Task: estimate the PBEsol on r2SCAN+rVV10 geometries result for an unsupported (100) nanosheet comprising 4 cationic layers of orthorhombic Pca21-Hf<sub>0.5</sub>Zr<sub>0.5</sub>O<sub>2</sub> (P<sub>s</sub> along c, interleaved Hf and Zr atomic layers, double-sided H<sub>2</sub>O adsorption, 2 per side per 26 Å² cell) (remark: not checked against measurements; sensitive to the arrangement of H).
Answer: vacuum level at the polarization's positive face minus that at its negative face -0.25 eV

Q: What does r2SCAN on r2SCAN+rVV10 geometries give for an unsupported (111) nanosheet comprising 10 cationic layers of orthorhombic Pca21-HfO<sub>2</sub> (polar direction c, 45 Å² surface cell with 1 H⁺ attached to the negative face and 1 OH⁻ to the positive face) (remark: not checked against measurements; sensitive to the arrangement of H)?
A: The vacuum level at the polarization's positive face minus that at its negative face is 0.84 eV.

Q: What does r2SCAN+rVV10 give for the 6-cation-layer free-standing (0001) slab of hexagonal wurtzite GaN (P63mc) ((2×2) surface cell of 35 Å², Cl⁻ added to the positive face and H⁺ to the negative face, 2 of each) (remark: not checked against measurements; unsure, as the film's gap is nearly or fully closed in r2SCAN+rVV10; sensitive to the arrangement of H)?
A: The vacuum level at the polarization's positive face minus that at its negative face is -1.21 eV.